Simulation summary

When Nb/Pt(111) (single adatom, B step, triangular microfacet) is calculated with RPBE (remark: the same calculation in r2SCAN+rVV10 missed its lab check on barriers; the adatom is metastable, as it's lower once it enters or rearranges the surface), the terrace migration energy for hopping, upper terrace is 0.189 eV. We ran r²SCAN+rVV10 on a single Bi adatom at a square-microfacet (A-type) step on the Re(0001) surface (remark: this method missed its lab check on barriers) and found that its terrace migration energy for hopping, upper terrace is 0.048 eV, its energy barrier for hops parallel to the step, at its lower edge is 0.768 eV, its step-descent barrier by hopping, from the upper step edge is 0.295 eV and its additional step-edge barrier for hopping down, taken as descent saddle energy minus terrace saddle energy is 0.322 eV. When a single Pd adatom at a square-microfacet (A-type) step on the Al(111) surface is calculated with PBEsol (remark: the same calculation in r2SCAN+rVV10 missed its lab check on barriers; the adatom is metastable, as it's lower once it enters or rearranges the surface), the terrace migration energy for hopping, upper terrace is 0.065 eV, the energy barrier for hops parallel to the step, at its lower edge is 0.620 eV, the step-descent barrier by hopping, from the upper step edge is 0.868 eV, the additional step-edge barrier for hopping down, taken as descent saddle energy minus terrace saddle energy is 0.637 eV, the Ea for step descent by exchange (initial state at the upper step edge) is 0.022 eV and the excess energy of the exchange-descent transition state over the terrace-diffusion transition state is -0.209 eV. When a single Au adatom at a square-microfacet (A-type) step on the Zn(0001) surface is calculated with r²SCAN+rVV10 (remark: this method missed its lab check on barriers), the terrace migration energy for hopping, upper terrace is 0.101 eV, the energy barrier for hops parallel to the step, at its lower edge is 0.377 eV, the step-descent barrier by hopping, from the upper step edge is 0.027 eV and the additional step-edge barrier for hopping down, taken as descent saddle energy minus terrace saddle energy is -0.175 eV.